Simulation summary

When rhombohedral Fe6IrGa [R-3m] is calculated with PET-OMat-S (machine-learned potential), the formation energy is -0.06 eV atom⁻¹. We ran DFT-HSE06 on trigonal Mg2Hf4CN [P-3m1] (remark: doubtful: it includes the strain energy of another functional's geometry) and found that its formation energy is -0.77 eV atom⁻¹. We ran DFT-HSE06 on hexagonal VMoP2 [P-6m2] (remark: doubtful: it includes the strain energy of another functional's geometry) and found that its formation energy is -0.82 eV atom⁻¹. We ran RPA@PBEsol on VRu3 [I4/mmm] (remark: doubtful: it includes the strain energy of another functional's geometry) and found that its formation energy is -0.07 eV atom⁻¹. When monoclinic C20H28I2O4 [P2_1/c] is calculated with HSE06+D3(BJ), the formation energy is -0.24 eV atom⁻¹. We ran GAM on trigonal Ti3TaZn2C2 [P3m1] and found that its formation energy is -0.21 eV atom⁻¹. When monoclinic Ba2Mg4PdPt [Pm] is calculated with DFT-r2SCAN, the formation energy is -0.53 eV atom⁻¹. When rhombohedral MnIr2Al4 [R-3m] is calculated with MACE-MPA-0 (machine-learned potential), the formation energy is -0.73 eV atom⁻¹. When Hf2Co3Si [P63/mmc] is calculated with DFT-r2SCAN, the formation energy is -0.54 eV atom⁻¹. We ran DFT-r2SCAN on BaNi2Ga [P63/mmc] and found that its formation energy is -0.31 eV atom⁻¹. When tetragonal BaRu2SiP [I4mm] is calculated with PET-OMAD-S (machine-learned potential), the formation energy is -0.79 eV atom⁻¹. When tetragonal Y2ScAlN4 [I-4m2] is calculated with DFT-r2SCAN, the formation energy is -1.70 eV atom⁻¹. When CsKCa2As2 [P4mm] is calculated with LDA+SOC, the formation energy is -0.91 eV atom⁻¹. We ran DFT-HSE06 on tetragonal SrNi3O4 [P4/mmm] (remark: doubtful: it includes the strain energy of another functional's geometry) and found that its formation energy is -1.59 eV atom⁻¹. When Ta3Ni4 [I4/mmm] is calculated with TPSS (remark: doubtful: it includes the strain energy of another functional's geometry), the formation energy is -0.27 eV atom⁻¹. We ran rVV10 on cubic NbSn [Pm-3m] and found that its formation energy is 0.18 eV atom⁻¹. We ran DFT (LDA) on rhombohedral TlTaF6 [R-3] (remark: doubtful: it includes the strain energy of another functional's geometry) and found that its formation energy is -3.14 eV atom⁻¹. We ran DFT-HSE06 on rhombohedral Pb2Hg2SeTe3 [R-3m] (remark: doubtful: it includes the strain energy of another functional's geometry) and found that its formation energy is -0.23 eV atom⁻¹. When monoclinic Mo2P3 [C2/m] is calculated with DFT-HSE06, the formation energy is -0.56 eV atom⁻¹. When trigonal SnCdZn2O4 [P3m1] is calculated with DFT-PBEsol, the formation energy is -1.18 eV atom⁻¹. When rhombohedral Pb4SiC5 [R3m] is calculated with PET-OMat-S (machine-learned potential) (remark: doubtful: it includes the strain energy of another functional's geometry), the formation energy is 1.60 eV atom⁻¹. When Ti6Y2N [P-3m1] is calculated with DFT-PBEsol, the formation energy is -0.32 eV atom⁻¹. When tetragonal EuNiGe3 [I4mm] is calculated with DFT-r2SCAN (remark: doubtful: it includes the strain energy of another functional's geometry), the formation energy is -0.55 eV atom⁻¹. We ran r2SCAN+D3(BJ) on orthorhombic YSCl [Pmmn] and found that its formation energy is -2.59 eV atom⁻¹.